Relaxed structures from a DFT study of Mn on B's site at the B core of the 30° Shockley partial in BP (F-43m)

They can include metastable forms and reference structures, such as a clean host or a free molecule. Learned potentials proposed many of the starting structures, and made any amorphous part.

The defect in the dipole's cell (B287MnP288, charge +1, net moment 3 μB), relaxed in r2SCAN:
576
Lattice="17.1489 -15.7539 0.7958 16.2748 15.7539 -0.6512 0 0 12.8304" pbc="T T T"
P 10.004 7.536 -0.247
B 11.874 8.191 -0.162
B 22.995 8.185 -0.196
P 13.769 4.907 -0.102
P 19.333 4.909 -0.077
B 15.623 5.561 -0.081
B 21.171 5.572 -0.116
P 15.606 7.525 -0.097
P 21.154 7.526 -0.132
B 17.46 8.176 -0.091
P 17.466 10.139 -0.074
P 11.889 10.17 -0.149
B 13.764 10.809 -0.088
B 19.316 10.79 -0.09
P 17.543 2.288 -0.007
B 13.817 2.943 -0.046
B 19.376 2.948 -0.027
P 13.808 12.777 -0.032
P 19.341 12.752 -0.042
B 15.684 13.431 -0.002
P 10.335 -0.368 0.145
P 15.793 -0.334 0.088
B 12.127 0.313 0.076
B 17.626 0.324 0.072
B 23.139 0.362 0.091
B 10.367 -2.345 0.242
B 21.458 -2.287 0.232
P 23.414 -5.559 0.369
B 8.579 -5.028 0.377
P 8.58 -3.116 0.372
P 25.287 -2.882 0.43
P 6.72 -5.63 0.466
B 25.285 -4.879 0.46
B 4.905 -2.349 0.569
B 27.199 -2.25 0.711
P 4.958 -0.354 0.699
B 3.177 0.331 0.777
P 32.954 -0.336 0.903
B 31.131 0.339 0.937
P 27.342 -0.274 1.049
P 3.365 2.308 0.952
B 5.265 2.949 1.029
P 5.305 4.919 1.101
B 27.598 3.033 1.23
P 27.621 4.973 1.26
B 7.188 5.547 1.257
B 9.069 8.205 1.325
P 9.145 2.238 1.43
P 25.766 2.408 1.446
P 10.962 4.899 1.423
B 23.921 5.633 1.398
P 23.918 7.565 1.391
B 11.002 2.928 1.49
B 22.125 2.978 1.533
P 16.558 4.906 1.534
P 22.097 4.936 1.482
B 12.824 5.561 1.48
B 18.403 5.561 1.526
P 12.812 7.532 1.459
P 18.384 7.521 1.51
B 14.676 8.181 1.501
B 20.229 8.174 1.483
P 14.688 10.149 1.518
P 20.23 10.129 1.496
B 16.55 10.8 1.538
P 7.674 -0.543 1.595
P 14.762 2.287 1.584
P 20.304 2.298 1.584
B 16.604 2.944 1.584
P 16.59 12.766 1.59
B 18.447 13.423 1.587
P 14.97 -13.433 1.744
B 16.827 -12.772 1.738
P 13.026 -0.343 1.714
P 18.556 -0.331 1.693
P 24.057 -0.279 1.718
B 9.385 0.29 1.715
B 14.857 0.324 1.685
B 20.373 0.333 1.677
P 16.869 -10.808 1.802
B 18.73 -10.156 1.821
P 18.744 -8.189 1.848
B 15.036 -7.529 1.843
P 15.02 -5.57 1.834
B 16.864 -4.915 1.825
P 11.289 -2.978 1.849
P 16.819 -2.953 1.782
B 13.113 -2.306 1.79
B 18.659 -2.295 1.784
B 13.188 -10.136 1.851
P 13.192 -8.182 1.871
B 20.607 -7.539 1.89
P 20.598 -5.568 1.877
B 11.32 -4.936 1.887
B 22.459 -4.908 1.938
P 22.423 -2.935 1.878
B 24.275 -2.239 1.94
P 24.352 -8.216 2.032
B 9.496 -7.557 1.972
P 9.491 -5.617 1.976
B 7.649 -2.438 1.963
B 25.749 0.54 1.985
P 26.232 -5.558 2.1
B 5.798 -4.982 2.093
P 5.81 -3.038 2.124
B 28.114 -4.922 2.241
P 28.152 -2.949 2.3
B 6.028 0.293 2.274
B 30.054 -2.313 2.377
P 2.268 -0.344 2.36
B 0.452 0.332 2.397
P 30.241 -0.333 2.53
B 28.461 0.342 2.59
P 6.215 2.257 2.625
P 28.518 2.335 2.767
B 8.132 2.865 2.941
P 8.133 4.867 2.904
B 26.699 5.623 2.884
B 24.835 3.126 3
P 24.838 5.026 2.984
B 10.006 5.544 2.993
P 10.006 7.533 2.961
B 11.877 8.186 3.048
B 22.995 8.193 3.018
P 11.961 2.275 3.143
P 23.052 2.337 3.134
P 13.767 4.907 3.107
P 19.333 4.912 3.133
B 15.622 5.56 3.128
B 21.17 5.577 3.093
P 15.606 7.525 3.111
P 21.154 7.531 3.078
B 17.46 8.177 3.117
P 17.469 10.141 3.133
P 11.893 10.162 3.061
B 13.767 10.805 3.123
B 19.322 10.793 3.118
P 17.543 2.289 3.202
B 13.812 2.941 3.164
B 19.376 2.951 3.181
P 13.814 12.772 3.181
P 19.357 12.757 3.163
B 15.685 13.429 3.21
P 17.731 -13.438 3.329
P 15.8 -0.333 3.298
P 21.294 -0.319 3.303
B 12.069 0.314 3.306
B 17.627 0.326 3.284
B 23.08 0.356 3.256
B 14.078 -12.759 3.375
B 19.602 -12.777 3.358
P 14.105 -10.798 3.433
P 19.652 -10.812 3.425
B 15.953 -10.147 3.416
P 15.962 -8.184 3.441
B 17.814 -7.532 3.447
P 17.8 -5.569 3.438
B 14.09 -4.918 3.438
P 14.049 -2.958 3.397
P 19.608 -2.952 3.411
B 15.882 -2.296 3.374
B 21.453 -2.283 3.437
P 10.234 -0.374 3.376
B 21.525 -10.168 3.488
P 10.428 -8.195 3.549
P 21.545 -8.193 3.51
B 12.267 -7.533 3.487
P 12.254 -5.58 3.479
B 19.652 -4.916 3.461
B 10.352 -2.329 3.454
B 23.416 -7.543 3.602
P 23.42 -5.555 3.572
B 8.553 -4.959 3.592
P 8.54 -2.999 3.589
P 25.305 -2.877 3.615
P 6.715 -5.617 3.679
B 25.294 -4.876 3.657
B 4.938 -2.353 3.775
B 27.237 -2.268 3.899
P 5.078 -0.374 3.881
B 25.802 0.534 3.886
B 3.248 0.321 3.956
P 27.491 -0.299 4.144
P 32.956 -0.338 4.132
B 31.145 0.335 4.167
P 3.377 2.302 4.151
B 5.272 2.941 4.226
P 5.31 4.915 4.303
B 27.621 3.034 4.4
P 25.799 2.396 4.483
P 27.629 4.972 4.453
B 7.19 5.546 4.461
B 9.069 8.206 4.531
P 9.119 2.229 4.647
P 10.956 4.894 4.634
B 23.927 5.624 4.61
P 23.921 7.559 4.607
B 10.99 2.919 4.701
B 22.129 2.976 4.734
P 16.558 4.907 4.743
P 22.099 4.934 4.69
B 12.821 5.557 4.69
B 18.403 5.562 4.735
P 12.812 7.528 4.669
P 18.383 7.521 4.719
B 14.676 8.179 4.71
B 20.227 8.173 4.693
P 14.69 10.146 4.727
P 20.226 10.127 4.708
B 16.552 10.799 4.746
P 24.183 -0.269 4.783
P 14.764 2.287 4.791
P 20.308 2.298 4.793
B 16.606 2.945 4.793
P 16.595 12.764 4.797
B 18.454 13.423 4.791
B 16.828 -12.769 4.949
P 13.042 -0.342 4.906
P 18.56 -0.331 4.909
B 14.865 0.324 4.884
B 20.38 0.333 4.888
P 14.974 -13.433 4.952
P 16.87 -10.806 5.01
B 18.73 -10.153 5.03
P 15.02 -5.569 5.042
B 16.865 -4.914 5.034
P 11.292 -2.979 5.049
P 16.82 -2.952 4.991
B 13.116 -2.305 4.993
B 18.661 -2.295 4.993
B 9.276 0.279 4.985
B 13.193 -10.134 5.054
P 13.194 -8.181 5.077
P 18.746 -8.186 5.055
B 15.038 -7.528 5.05
B 20.61 -7.535 5.098
P 20.604 -5.563 5.083
B 11.322 -4.938 5.088
B 22.468 -4.9 5.141
P 22.441 -2.924 5.075
B 24.307 -2.229 5.122
P 24.354 -8.216 5.237
B 9.498 -7.56 5.166
P 9.492 -5.62 5.163
P 26.233 -5.556 5.303
B 5.792 -4.986 5.31
B 7.623 -2.431 5.262
B 28.115 -4.926 5.449
P 5.797 -3.045 5.353
P 28.157 -2.955 5.507
B 5.912 0.312 5.548
B 30.052 -2.314 5.588
P 2.299 -0.344 5.55
B 0.483 0.332 5.592
P 7.613 -0.538 5.664
P 30.203 -0.329 5.748
B 28.386 0.354 5.786
P 6.189 2.27 5.848
P 28.497 2.332 5.961
P 8.128 4.871 6.114
B 26.708 5.613 6.084
B 8.121 2.874 6.153
B 24.888 3 6.161
P 24.871 4.955 6.171
B 10.003 5.547 6.202
P 10.004 7.536 6.169
B 22.995 8.186 6.226
P 11.97 2.276 6.347
P 23.08 2.327 6.323
P 13.769 4.908 6.315
P 19.335 4.91 6.341
B 15.623 5.561 6.337
B 21.172 5.572 6.3
P 15.606 7.525 6.321
P 21.154 7.526 6.286
B 11.876 8.187 6.257
B 17.459 8.177 6.326
P 17.465 10.14 6.344
P 11.893 10.163 6.271
B 13.768 10.805 6.331
B 19.316 10.79 6.328
B 23.204 0.376 6.396
P 17.545 2.288 6.412
B 13.817 2.944 6.371
B 19.379 2.949 6.389
P 13.817 12.772 6.388
P 19.341 12.753 6.376
B 15.69 13.43 6.416
P 17.739 -13.438 6.533
P 15.794 -0.333 6.51
P 21.37 -0.32 6.481
B 12.126 0.313 6.493
B 17.627 0.325 6.496
B 14.069 -12.764 6.58
B 19.609 -12.779 6.561
P 14.102 -10.801 6.638
P 19.655 -10.813 6.63
B 15.952 -10.148 6.623
P 15.963 -8.185 6.648
P 17.804 -5.567 6.645
B 14.088 -4.918 6.646
P 14.046 -2.957 6.605
P 19.619 -2.947 6.615
B 15.881 -2.297 6.583
B 21.473 -2.284 6.636
P 10.334 -0.368 6.562
B 21.528 -10.171 6.693
P 21.547 -8.194 6.715
B 12.266 -7.535 6.693
B 17.816 -7.531 6.655
P 12.249 -5.58 6.687
B 19.658 -4.913 6.667
B 10.367 -2.344 6.658
P 10.424 -8.194 6.754
B 23.417 -7.544 6.808
P 23.421 -5.555 6.777
B 8.578 -5.027 6.794
P 8.579 -3.115 6.789
P 25.307 -2.876 6.816
P 6.72 -5.63 6.887
B 25.294 -4.876 6.862
B 4.904 -2.348 6.986
B 27.232 -2.277 7.104
P 4.957 -0.354 7.116
B 3.175 0.331 7.196
P 32.975 -0.337 7.326
P 27.473 -0.315 7.367
B 31.164 0.336 7.358
P 3.364 2.309 7.368
B 5.264 2.95 7.445
P 5.305 4.92 7.516
B 27.629 3.024 7.618
P 27.629 4.968 7.661
B 7.187 5.548 7.671
B 9.067 8.209 7.74
P 9.144 2.239 7.846
P 25.811 2.383 7.751
P 10.961 4.9 7.84
B 23.941 5.596 7.799
P 23.928 7.544 7.805
B 25.849 0.488 7.908
B 11.002 2.928 7.906
B 22.147 2.966 7.931
P 22.108 4.926 7.894
B 12.823 5.561 7.898
B 18.404 5.56 7.942
P 12.812 7.532 7.878
P 18.385 7.521 7.927
B 14.675 8.182 7.919
B 20.23 8.173 7.9
P 14.687 10.149 7.938
P 20.23 10.128 7.913
P 7.673 -0.542 8.012
P 24.129 -0.325 8.034
P 14.763 2.286 8.001
P 20.322 2.294 7.996
B 16.606 2.943 8
P 16.559 4.906 7.951
B 16.549 10.8 7.956
P 16.589 12.766 8.011
B 18.446 13.424 8.006
P 13.026 -0.343 8.13
P 18.586 -0.332 8.106
B 9.383 0.29 8.131
B 14.856 0.323 8.102
B 20.427 0.331 8.081
P 14.974 -13.433 8.156
B 16.829 -12.77 8.154
P 16.871 -10.806 8.216
B 18.731 -10.155 8.236
P 15.022 -5.569 8.248
B 16.867 -4.914 8.24
P 16.825 -2.951 8.196
B 13.113 -2.306 8.206
B 18.67 -2.295 8.197
B 13.194 -10.137 8.262
P 13.194 -8.183 8.283
P 18.746 -8.188 8.262
B 15.038 -7.529 8.257
B 20.609 -7.539 8.305
P 20.602 -5.568 8.29
B 11.32 -4.939 8.302
B 22.464 -4.911 8.349
P 11.289 -2.98 8.264
P 22.434 -2.941 8.285
B 24.299 -2.267 8.344
P 24.352 -8.214 8.446
B 9.499 -7.564 8.384
P 9.491 -5.621 8.39
B 7.648 -2.438 8.379
P 26.23 -5.552 8.514
B 5.798 -4.983 8.511
P 5.81 -3.038 8.541
B 28.112 -4.923 8.659
P 28.15 -2.949 8.716
B 6.027 0.294 8.691
B 30.054 -2.311 8.794
P 2.267 -0.343 8.783
B 0.45 0.332 8.823
P 30.254 -0.332 8.944
B 28.469 0.341 8.976
P 6.214 2.258 9.041
P 28.516 2.334 9.176
P 8.132 4.868 9.319
B 26.71 5.609 9.294
B 8.131 2.866 9.356
B 24.873 3.047 9.414
P 24.862 4.983 9.389
B 10.004 5.547 9.408
P 10.003 7.537 9.377
B 23.001 8.18 9.429
P 13.767 4.906 9.522
P 19.339 4.908 9.546
B 15.622 5.56 9.544
B 21.178 5.568 9.506
P 15.606 7.525 9.527
P 21.158 7.525 9.491
B 11.874 8.19 9.466
B 17.46 8.177 9.533
P 17.468 10.141 9.549
P 11.887 10.169 9.481
B 13.762 10.809 9.542
B 19.322 10.793 9.533
P 11.96 2.275 9.558
P 17.55 2.288 9.615
P 23.055 2.334 9.555
B 13.812 2.941 9.579
B 19.387 2.946 9.594
P 13.804 12.777 9.601
P 19.357 12.757 9.58
B 15.678 13.431 9.629
P 17.728 -13.438 9.747
P 15.809 -0.333 9.71
P 21.356 -0.332 9.714
B 12.068 0.313 9.721
B 17.642 0.324 9.694
B 23.167 0.352 9.681
B 14.075 -12.756 9.79
B 19.601 -12.777 9.775
P 14.106 -10.796 9.847
P 19.651 -10.812 9.841
B 15.955 -10.146 9.831
P 14.051 -2.959 9.811
P 19.617 -2.95 9.825
B 15.885 -2.297 9.788
P 10.233 -0.375 9.791
B 21.524 -10.169 9.903
P 15.963 -8.183 9.856
P 21.543 -8.195 9.925
B 12.268 -7.538 9.901
B 17.816 -7.532 9.862
P 12.254 -5.583 9.893
P 17.803 -5.567 9.852
B 14.091 -4.92 9.852
B 19.658 -4.916 9.875
B 10.352 -2.331 9.869
B 21.474 -2.294 9.852
Mn 25.381 0.725 9.922
P 10.428 -8.202 9.961
B 23.414 -7.545 10.017
P 23.415 -5.559 9.989
B 8.554 -4.962 10.006
P 8.54 -3.001 10.004
P 25.291 -2.88 10.042
P 6.718 -5.624 10.093
B 25.285 -4.877 10.076
B 4.938 -2.352 10.19
B 27.203 -2.251 10.298
P 5.078 -0.373 10.298
B 3.248 0.321 10.375
P 27.391 -0.259 10.476
P 32.938 -0.336 10.557
B 31.116 0.338 10.595
P 3.377 2.302 10.567
B 5.271 2.941 10.641
P 5.309 4.915 10.719
B 27.641 3.053 10.834
P 27.637 4.991 10.875
B 7.189 5.546 10.877
B 9.067 8.209 10.948
P 10.956 4.894 11.048
B 23.938 5.596 11.024
P 23.927 7.544 11.016
P 9.119 2.229 11.062
P 25.806 2.538 11.052
B 10.989 2.919 11.115
P 22.104 4.926 11.106
B 12.82 5.557 11.105
B 18.405 5.56 11.147
P 12.811 7.53 11.084
P 18.384 7.519 11.132
B 14.675 8.18 11.124
B 20.229 8.171 11.105
P 14.688 10.148 11.142
P 20.227 10.125 11.121
P 14.766 2.286 11.204
P 20.314 2.293 11.208
B 16.608 2.943 11.204
B 22.137 2.967 11.165
P 16.559 4.906 11.156
B 16.55 10.799 11.161
P 16.592 12.765 11.212
B 18.452 13.423 11.206
P 13.043 -0.342 11.318
P 18.575 -0.333 11.315
B 14.867 0.323 11.294
B 20.409 0.329 11.301
P 14.962 -13.432 11.372
B 16.82 -12.77 11.366
P 16.866 -10.807 11.426
B 18.727 -10.155 11.445
B 16.866 -4.913 11.448
P 16.822 -2.951 11.405
B 13.116 -2.306 11.407
B 18.666 -2.296 11.406
P 24.09 -0.324 11.411
B 9.276 0.279 11.4
B 13.2 -10.127 11.471
P 13.196 -8.177 11.493
P 18.743 -8.188 11.471
B 15.04 -7.526 11.466
B 20.606 -7.54 11.514
P 15.022 -5.568 11.457
P 20.598 -5.57 11.5
B 11.322 -4.94 11.503
P 11.293 -2.981 11.463
P 22.427 -2.945 11.505
B 9.5 -7.566 11.579
P 9.493 -5.624 11.577
B 22.459 -4.915 11.561
B 24.293 -2.269 11.579
P 24.352 -8.215 11.654
P 26.225 -5.551 11.724
B 5.793 -4.987 11.721
B 7.623 -2.432 11.676
P 5.798 -3.046 11.766
B 28.101 -4.907 11.865
P 28.128 -2.921 11.927
B 30.026 -2.302 12.004
P 2.294 -0.344 11.966
B 0.475 0.332 12.009
B 5.914 0.312 11.963
P 7.614 -0.539 12.078
P 30.119 -0.317 12.167
B 28.253 0.379 12.221
P 6.19 2.27 12.263
P 28.476 2.345 12.408
P 8.128 4.871 12.53
B 26.703 5.617 12.511
B 8.121 2.874 12.568
P 24.857 4.978 12.624
B 10.003 5.546 12.616
B 24.864 3.023 12.679
P 11.97 2.276 12.76
P 23.061 2.322 12.771
P 17.736 -13.439 12.949
P 21.325 -0.323 12.935
B 14.058 -12.764 13.004
B 19.607 -12.78 12.976
P 19.653 -10.814 13.046
B 15.95 -10.149 13.041
P 14.046 -2.957 13.019
P 19.61 -2.951 13.034
B 15.88 -2.297 12.996
P 14.098 -10.8 13.059
B 21.526 -10.173 13.109
P 15.961 -8.186 13.065
P 21.544 -8.197 13.132
B 12.266 -7.534 13.11
B 17.814 -7.533 13.071
P 12.249 -5.579 13.102
P 17.8 -5.569 13.061
B 14.088 -4.918 13.061
B 19.653 -4.917 13.084
P 10.423 -8.19 13.173
B 23.414 -7.546 13.226
